First-principles data

Q: What does LAK give for V$_\text{P}^{0}$ in CaCuP (No. 194) (24-atom cell)?
A: The electronic density of states near the Fermi level (within about 0.4 eV) is 0.284 states/eV per atom.